Calculated properties

DFT-PBEsol gives Si2 Ti1 Zr1 (P2₁/m) (remark: doubtful: it includes the strain energy of another functional's geometry) a formation energy from the elements of -0.92 eV atom⁻¹. WC predicts that TiSnSi2O8 (P3m1) (remark: doubtful: it includes the strain energy of another functional's geometry) has a formation energy from the elements of -2.43 eV atom⁻¹. r2SCAN+D3(BJ) predicts that 2H-SnS2 (P-3m1) (remark: doubtful: it includes the strain energy of another functional's geometry) has a formation energy from the elements of -0.60 eV atom⁻¹. In experiments on SnS2 (P-3m1), the formation enthalpy is -167 kJ/mol (298 K). LAK gives B1 H1 In1 K1 O9 P2 (P-1) (remark: doubtful: it includes the strain energy of another functional's geometry) a formation energy from the elements of -2.38 eV atom⁻¹. rSCAN gives La1 O8 Sc1 Ta2 (I-4) a formation energy from the elements of -3.41 eV atom⁻¹. r2SCAN+rVV10 gives As1 Nb4 P3 (C2) (remark: doubtful: it includes the strain energy of another functional's geometry) a formation energy from the elements of -1.03 eV atom⁻¹. MACE-MPA-0+D3(BJ) (machine-learned potential) gives corundum-type Ga₂O₃ a formation energy from the elements of -2.08 eV atom⁻¹. When Ga2O3 (C2/m) is measured, the formation enthalpy is -1080 kJ/mol (298 K). MACE-MPA-0+D3(BJ) (machine-learned potential) predicts that a two-dimensional structure of Ga1 In1 S1 Se1 (P6₃mc) (1 layer) has a formation energy from the elements of -0.53 eV atom⁻¹. DFT-PBEsol predicts that Ge1 Pt2 Si1 (Pmn2₁) has a formation energy from the elements of -0.61 eV atom⁻¹. DFT-PBE predicts that Al1 In1 N4 Sc2 (C2/m) has a formation energy from the elements of -1.08 eV atom⁻¹. SevenNet-0+D3(BJ) (machine-learned potential) predicts that Sc4ZrTi2O12 (R-3) has a formation energy from the elements of -3.41 eV atom⁻¹. MACE-MPA-0 (machine-learned potential) gives beta-tin-type InSb a formation energy from the elements of 0.00 eV atom⁻¹. Measurements on InSb (F-43m) find a formation enthalpy of -30.5 kJ/mol (298.15 K). DFT-r2SCAN predicts that Sr2ZrTiO6 (I4/m) has a formation energy from the elements of -3.56 eV atom⁻¹. MACE-MPA-0 (machine-learned potential) predicts that Ge1 S3 Sc2 Te1 (Imm2) has a formation energy from the elements of -1.12 eV atom⁻¹. DFT (LDA) predicts that a two-dimensional structure of Hf1 S4 Zr1 (C2/m) (1 layer) (remark: doubtful: it includes the strain energy of another functional's geometry) has a formation energy from the elements of -1.65 eV atom⁻¹. DFT-r2SCAN gives Al1 As2 Ga2 P1 (Cm) a formation energy from the elements of -0.53 eV atom⁻¹. AM05 predicts that Mo1 Si8 Ti1 Zr2 (P2) has a formation energy from the elements of -0.66 eV atom⁻¹. DFT-PBEsol predicts that MgZnSiO4 (Imma) has a formation energy from the elements of -2.43 eV atom⁻¹. PET-OMat-S (machine-learned potential) gives In1 Ni2 Sb1 (Pmn2₁) (remark: doubtful: it relaxed to a cell whose proportions differ from the given one's by over 8%) a formation energy from the elements of -0.14 eV atom⁻¹. optB88-vdW predicts that S2 Se1 Te1 Zn4 (Amm2) has a formation energy from the elements of -0.66 eV atom⁻¹. DFT-r2SCAN gives a two-dimensional structure of Janus PtSSe (P3m1) (1 layer) (remark: doubtful: it includes the strain energy of another functional's geometry) a formation energy from the elements of -0.43 eV atom⁻¹. DFT (LDA) gives a two-dimensional structure of Mo1 S1 Se1 (Cm) (1 layer) (remark: doubtful: it includes the strain energy of another functional's geometry) a formation energy from the elements of -0.83 eV atom⁻¹. DFT-r2SCAN gives a two-dimensional structure of Mo2 Nb1 S8 Ta1 (remark: doubtful: it includes the strain energy of another functional's geometry) a formation energy from the elements of -1.07 eV atom⁻¹. DFT-PBE predicts that schafarzikite-type NiSb₂O₄ (remark: not the ground state; doubtful: it includes the strain energy of another functional's geometry) has a formation energy from the elements of -0.94 eV atom⁻¹.